First-principles data

crystal & system & method & remark & log₁₀ of uptake rate on Ru(0001) over hydroxylated Si$_3$N$_4$ (lower limit, 350 °C) & upper bound on log₁₀(r_Ru(0001)/r_Si$_3$N$_4$) for hydroxylated Si$_3$N$_4$ at 350 °C \\
\hline
bare Ru(0001) versus β-Si3N4(0001) with 6.0 OH and 6.0 NH per nm² & initial uptake of tricarbonyl(trimethylenemethane)ruthenium after the inhibitor butanal (100 Pa; a layer with a one-molecule gap in each cell wherever it stays), precursor at 10 Pa & transition-state theory on r2SCAN+rVV10 (no better than guessing on published processes) & this method missed its lab check on sticking probabilities; first steps on ideal surfaces, not a film's selectivity; the limits are for a further step that takes 1 s or no time; the slab has a lower form; this approach missed its lab check on selectivity; uptake on Ru(0001) is rough; uptake on hydroxylated Si3N4 may be too low & 10.3 & 12.7 \\